Calculated properties

We ran DFT (r2SCAN) on cubic LiNbOsSi [F-43m] and found that its volume is 13.8 Å³/atom.

When tetragonal PdAuAgSn [I-4m2] is calculated with DFT (r2SCAN), the calculated band gap is 0.00 eV.